Computed values

Calculations on a Zn atom (bonded to 4 O; to 5 O without the defect; 3.40 Å from the defect) at interstitial H (charge -1; as H on metal; nearest metals Zn at 1.6 Å, Zn at 1.8 Å, Zn at 2.2 Å, Zn at 3.3 Å and Zn at 3.3 Å) in amorphous In-Zn oxide (In:Zn = 1:5) with r2SCAN meta-GGA (remark: not checked against measurements; a learned potential made the glass; usually not the lowest form at this charge; includes a lasting rearrangement of the glass; without the cell's charged background, about 0.2 eV higher per unit of positive charge; with the core hole its sign may differ) yield an initial-state Zn 1s binding energy relative to the average for zinc in the defect-free film of -0.05 eV and an initial-state Zn 1s core-level binding energy shift relative to the same atom in the defect-free structure of 0.05 eV.
Calculations on a Zn atom (bonded to 5 O; 3.85 Å from the defect) at an O vacancy holding one H (charge +1; as H on metal; the missing O was bonded to 1 Ga and 3 Zn; nearest metals Zn at 1.7 Å, Zn at 2.3 Å, Zn at 2.5 Å, Zn at 2.6 Å and Ga at 3.3 Å) in amorphous Ga-Zn oxide (Ga:Zn = 1:2) with r2SCAN meta-GGA (remark: not checked against measurements; a learned potential made the glass; includes a lasting rearrangement of the glass; without the cell's charged background, about 0.2 eV higher per unit of positive charge; with the core hole its sign may differ) yield an initial-state Zn 1s binding energy relative to the average for zinc in the defect-free film of -0.24 eV and an initial-state Zn 1s core-level binding energy shift relative to the same atom in the defect-free structure of -0.33 eV.
Calculations on a Zn atom (neighbours O at 1.90, 1.92 and 2.00 Å; H at 1.69 Å; nearest metal Zn at 2.77 Å; 1.69 Å from the defect) at interstitial H (charge -1; as H on metal; nearest metals Zn at 1.7 Å, Ga at 1.8 Å, Zn at 2.2 Å, Zn at 3.0 Å and Zn at 3.1 Å) in gallium zinc oxide (amorphous, 1 Ga per 5 Zn) with r2SCAN meta-GGA (remark: not checked against measurements; a learned potential made the glass; usually not the lowest form at this charge; without the cell's charged background, about 0.2 eV higher per unit of positive charge; with the core hole its sign may differ) yield an initial-state Zn 1s binding energy relative to the average for zinc in the defect-free film of 0.16 eV and an initial-state Zn 1s core-level binding energy shift relative to the same atom in the defect-free structure of 0.12 eV.
With r2SCAN meta-GGA, we obtain for a Zn atom (bonded to 4 O; 3.99 Å from the defect) at interstitial H (charge -1; as H on metal; nearest metals Ga at 1.5 Å, Zn at 2.8 Å, Zn at 2.9 Å, Ga at 3.1 Å and Ga at 3.2 Å) in gallium zinc oxide (amorphous, 1 Ga per 1 Zn) (remark: not checked against measurements; a learned potential made the glass; usually not the lowest form at this charge; without the cell's charged background, about 0.2 eV higher per unit of positive charge; with the core hole its sign may differ) an initial-state Zn 1s binding energy relative to the average for zinc in the defect-free film of -0.01 eV and an initial-state Zn 1s core-level binding energy shift relative to the same atom in the defect-free structure of -0.08 eV.
Calculations on a Zn atom (bonded to 5 O; to 4 O without the defect; 3.44 Å from the defect) at an O vacancy holding one H (charge +1; as H on metal; the missing O was bonded to 3 In; nearest metals In at 1.7 Å, In at 2.0 Å, In at 3.3 Å, Zn at 3.5 Å and In at 3.6 Å) in indium zinc oxide (amorphous, 2 In per 1 Zn) with r2SCAN meta-GGA (remark: not checked against measurements; a learned potential made the glass; includes a lasting rearrangement of the glass; without the cell's charged background, about 0.2 eV higher per unit of positive charge; with the core hole its sign may differ) yield an initial-state Zn 1s binding energy relative to the average for zinc in the defect-free film of 0.17 eV and an initial-state Zn 1s core-level binding energy shift relative to the same atom in the defect-free structure of -0.46 eV.
With r2SCAN meta-GGA, we obtain for a Zn atom (bonded to 4 O; 3.41 Å from the defect) at an O vacancy (charge +2; the missing O was bonded to 2 Ga and 1 Zn; nearest metals Zn at 2.2 Å, Ga at 2.9 Å, Ga at 3.4 Å, Ga at 3.4 Å and Zn at 3.4 Å) in gallium zinc oxide (amorphous, 2 Ga per 1 Zn) (remark: not checked against measurements; a learned potential made the glass; includes a lasting rearrangement of the glass; without the cell's charged background, about 0.2 eV higher per unit of positive charge; with the core hole its sign may differ) an initial-state Zn 1s binding energy relative to the average for zinc in the defect-free film of -0.57 eV and an initial-state Zn 1s core-level binding energy shift relative to the same atom in the defect-free structure of 0.02 eV.
Calculations on a Zn atom (with a share of the trapped electrons; neighbours O at 1.97, 2.08 and 2.12 Å; nearest metal In at 2.59 Å; 4.32 Å from the defect) at interstitial H (charge -1; as a hydroxyl; nearest metals Zn at 2.4 Å, Zn at 2.4 Å, Ga at 2.6 Å, In at 2.7 Å and Ga at 3.0 Å) in amorphous indium gallium zinc oxide with an atomic ratio of In:Ga:Zn = 1:3:6 with r2SCAN meta-GGA (remark: not checked against measurements; a learned potential made the glass; metals trap two of the electrons, and in HSE06 such forms are almost never as stable as charge +1; includes a lasting rearrangement of the glass; without the cell's charged background, about 0.2 eV higher per unit of positive charge; with the core hole its sign may differ) yield an initial-state Zn 1s binding energy relative to the average for zinc in the defect-free film of 0.42 eV and an initial-state Zn 1s core-level binding energy shift relative to the same atom in the defect-free structure of 0.45 eV.